## SiO₂ on the Si₃N₄ substrate, Si atom (bonded to 1 O at 1.79 Å and 4 N at 1.79 to 2.00 Å; bonded to the added O; 3.2 Å into the amorphous Si3N4 from the interface) at interstitial O (charge -2; 2.6 Å into the amorphous Si3N4 from the interface) in a stack
PBEsol ΔSCF on HSE06 geometries results
remark: atoms' shifts narrowly missed their lab check; one small model of the interface; the frozen core made Si's shifts 12% too large in test molecules
core-level shift (CLS) of Si 2p from its mean binding energy inside the pristine (defect-free) amorphous Si₃N₄: -0.60 eV
Si 2p initial-state shift with respect to the average binding energy in the interior of the amorphous Si₃N₄ without the defect: -0.56 eV
screening contribution to the Si 2p binding-energy shift with respect to the average inside the a-Si₃N₄ without the defect: -0.04 eV

## an O vacancy with 2 Al in place of 2 Hf beside it near the interface of amorphous HfO2 on amorphous InGaZnO4, 5.7 Å into the amorphous HfO2 from interface 1
HISS results
remark: one site in one model; the defect moves or rebonds away from this site; includes a wider rearrangement of the stack; involves a charge at which the stack's own anions bond to each other; the same calculation in HSE06 missed its lab check
(+4/+3) charge transition level above the VBM of amorphous InGaZnO₄: 1.92 eV

## amorphous In-Ga-Zn-O (In:Ga:Zn = 1:2:1), O atom (of a hydroxyl; neighbours Ga at 1.96 Å (which has 5 O), Ga at 2.22 Å (5 O), In at 2.29 Å (4 O); H at 0.972 Å; 0.97 Å from the defect) at interstitial H (charge -1; as a hydroxyl; nearest metals Ga at 2.5 Å, Ga at 2.5 Å, Ga at 2.8 Å, In at 2.8 Å and In at 3.0 Å)
r²SCAN results
remark: such values missed their lab check; a learned potential made the glass; it may ionize in a larger cell; metals trap two of the electrons, and in HSE06 such forms are almost never as stable as charge +1; includes a lasting rearrangement of the glass
¹⁷O quadrupole coupling constant (C_Q): -5.85 MHz
quadrupolar asymmetry: 0.58

## α-Al2O3 (space group R-3c), Pt on Al's site, charge +2, spin 1/2, about C1 symmetry, nucleus: O with 3 Al at 1.92 to 2.11 Å and 1 Pt at 1.95 Å, 1.95 Å from the atom with the most spin
r2SCAN on HSE06 geometries results
remark: in a test radical the isotropic part was over 25% off the all-electron value
a_iso(¹⁷O): -5.19 MHz
axial component of the ¹⁷O hyperfine tensor, (A∥ − A_iso)/2: -8.97 MHz

## wurtzite aluminum nitride, complex of a vacant Al site and a Be-on-Al substitution, charge -1, spin 3/2, about Cs symmetry, nucleus: Al with 4 N at 1.87 to 1.91 Å, 3.67 Å from the atom with the most spin, mean of 2 alike
DD-PBE0 on HSE06 geometries results
remark: a state with opposed spins is lower; the ground state is unsure
²⁷Al C_Q: 4.45 MHz
spin-up minus spin-down electron count in the atom's Voronoi cell: 0.001 electrons

## Ti(OiPr)4 adsorbed on bare GaAs(110), coverage 0.55 × 10¹⁴ cm⁻², molecular state
HSE06-D3//r2SCAN+rVV10 results
remark: the same calculation in r2SCAN+rVV10 missed its lab check
binding energy to the surface (negative if bound): -2.12 eV

## hydroxylated α-cristobalite SiO₂(101) (single silanols, 4.9 OH/nm²), band of the antisymmetric C-H stretch of CH3 bonded to O (4 modes per cell) at the reacting site after the step O-Hf(OMe)3* → O-HfH(OMe)2* + H2C=O (earlier: Hf(OMe)4 monomer binds at O-H and loses OMe as MeOH), 1.6 nm² supercell
GGA-PBEsol results
remark: not checked against measurements; another conformer than in r2SCAN+rVV10; the product may have lower forms; rough, from few k-points
in-plane infrared intensity I_x + I_y per cell: 120 km/mol

## amorphous In-Ga-Zn-O (In:Ga:Zn = 3:2:1), O atom (bonded to 2 In, 1 Ga and 1 Zn at 1.90 to 2.26 Å), defect-free, melt-quenched sample 8
r²SCAN results
remark: such values missed their lab check; a learned potential made the glass
¹⁷O quadrupole coupling constant (C_Q): 1.70 MHz
quadrupolar asymmetry: 0.71

## dissociation of SiH₃N(CH₃)₂* into SiH₂N(CH₃)₂* and H* on the Si-terminated (112) surface of tetragonal WSi₂ precovered with 14.5 Si/nm², 1.24 nm² surface supercell
harmonic transition-state theory on optB88-vdW//rev-vdW-DF2 results
remark: the same calculation in rev-vdW-DF2 missed its lab check on clean surfaces' barriers; the search may have missed a lower arrangement of the layer; may be too fast, as any rise to the separated fragments isn't counted
base-10 logarithm of the forward reaction rate constant in s⁻¹ at 200 °C: 5.0
base-10 logarithm of the forward reaction rate constant in s⁻¹ at 300 °C: 6.3
base-10 logarithm of the forward reaction rate constant in s⁻¹ at 400 °C: 7.2
log10 γ at 300 °C, γ = reaction probability per gas-surface collision: -1.9

## tetragonal HfO₂:Sc,P (P42/nmc, 9.38% Sc and 9.38% P relative to all cations), zero stress, one Hf₂₆Sc₃P₃O₆₄ special quasirandom structure (SQS)
r²SCAN results
remark: the same calculation in r2SCAN+rVV10 missed its lab check; the tetragonal cell is distorted, and is tetragonal only on average
total energy difference with respect to the polar Pca2_1 polymorph: -123.1 meV per formula unit

## single Os adatom on the Ru(10-10) surface
r2SCAN+rVV10 results
remark: this method missed its lab check on barriers; the program warned about an electronic state; functionals disagree on its spin; the slab's magnetism may be an artefact
exchange-mechanism migration barrier of the adatom at the surface: 1.578 eV

## Ti3SiC2 (space group P63/mmc), Pd on Si's site
RPBE on r2SCAN geometries results
remark: not checked against measurements
defect formation energy of dissolved Pd, chemical potentials fixed by bulk Pd and bulk Si: 0.44 eV

## polar orthorhombic HfO₂ (space group 29) with cation-site Ho at 6.25% and compensating O vacancies on 1.56% of the O sublattice, zero stress, one Hf₃₀Ho₂O₆₃ special quasirandom structure (SQS)
GGA-PBEsol results
remark: not checked against measurements
VRH bulk modulus: 213 GPa
arithmetic mean of the Voigt and Reuss shear moduli: 104 GPa

## the reaction Ir(MeCp)(cod)* → Ir(MeCp)* + cod* on Ir(111) precovered with 1.2 (MeCp) per nm², 1.61 nm² cell, cod: 1,5-cyclooctadiene
r2SCAN+rVV10//rev-vdW-DF2 results
remark: the same calculation in rev-vdW-DF2 missed its lab check on clean surfaces' barriers; a lower path, on which other bonds change too, may exist; DFT didn't follow the whole path
activation energy (E_a) relative to the adsorbed reactant state: 2.08 eV
E_TS relative to the gas-phase reactant: 0.66 eV

## Ru(EtCp)2 adsorbed on θ-TaN(0001), with a full layer of NH in the places of the next N, coverage 1.12 per nm², intact
rev-vdW-DF2 results
remark: not checked against measurements; an idealized termination
binding energy to the surface (negative if bound): -0.89 eV

## otherwise H-terminated Si(001)-2×1, band of the bend of GeH bonded to three Si (2 modes per cell) at the reacting site after the step H2O(g) → OH* + H* (at the two atoms of one dimer (bare Si and bare Ge)), 2.4 nm² supercell
GGA-PBEsol results
remark: the product may have lower forms
intensity-weighted ⟨ν̃_harm⟩: 536 1/cm

## orthorhombic rhodium silicide (space group Pnma), Cd diffusion via vacancies, substitutional on the Si site, paired with a Si vacancy, b < a < c setting
RPBE on r2SCAN geometries results
remark: not checked against measurements
vacancy–solute binding energy, positive for attraction: 0.47 eV

## SiO₂/4H-SiC(11-20) structure after nitridation, Si atom (bonded to 1 H at 1.48 Å, 1 N at 1.77 Å and 2 C at 1.91 to 1.92 Å; 3.4 Å from the defect's centre; 0.7 Å into the 4H-SiC from the interface) at interstitial H (charge +1; at the interface) in a stack
r2SCAN ΔSCF on HSE06 geometries results
remark: atoms' shifts narrowly missed their lab check; one small model of the interface; the frozen core made Si's shifts 12% too large in test molecules
Si 2p BE shift (reference: mean peak position inside defect-free 4H-SiC): 1.00 eV

## the reaction Al(C2H5)2Cl* → Al(C2H5)Cl* + C2H5* on Al-terminated D023-ZrAl3(110)
optB88-vdW//rev-vdW-DF2 results
remark: this method puts whole depositions too far uphill
reaction energy with each species adsorbed separately: -0.07 eV

## gallium zinc oxide (amorphous, 1 Ga per 2 Zn), Zn atom (bonded to 4 O; 2.94 Å from the defect) at an O vacancy with one H 3.9 Å away (charge -1; as H on metal; the missing O was bonded to 1 Ga and 3 Zn; the metals nearest to the vacant site are Zn at 1.5 Å, Zn at 1.6 Å, Zn at 1.8 Å, Zn at 2.0 Å and Zn at 3.3 Å)
LAK on r2SCAN geometries results
remark: such values missed their lab check; a learned potential made the glass; metals trap two of the electrons, and in HSE06 such forms are almost never as stable as charge +1
C_Q(⁶⁷Zn): 27.4 MHz

## tetragonal zirconium silicate (space group I4₁/amd), Ta at an interstitial site
DD-RSH-CAM results
remark: a lower state may be missing; a charge may not be stable; this method missed its lab check on levels
luminescence band width at 300 K for capture of an electron by the defect with charge +4: 0.69 eV

## Mn_3/TaC(100) (clean surface), no chemical reaction with the support
r2SCAN+rVV10 results
remark: this method missed its lab check; its magnetic state differs between methods
heaped or upright minus flat-lying energy difference: 0.90 eV

## O at an interstitial site in amorphous Ga-Zn oxide (Ga:Zn = 2:1 at. ratio), at a site where it rests at charge 0 as a peroxide ion, with O bonded to Ga at 1.89 Å, Ga at 2.00 Å, Zn at 2.45 Å, and O bonded to Zn at 1.97 Å, Ga at 2.07 Å, Fermi level at the conduction band minimum, against ½O2
HSE results
remark: a learned potential made the glass; not checked against measurements, and a related check on crystals missed; a single hole may be bound too weakly; one site in one model
E_form, charge state -1: 0.07 eV

## amorphous phase of La₂Si₂O₇, one H2O molecule
rev-vdW-DF2 on r2SCAN+rVV10 geometries results
remark: not checked against measurements; a learned potential made the glass; for the intact gas, which may also react with the glass; in some cells what the saddle joins is unconfirmed, or the barrier is only a lower bound for its path, or a lower path may be missing
activation energy for permeation, from the gas phase to the top of the easiest path through the glass (median of 5 cells): 0.93 eV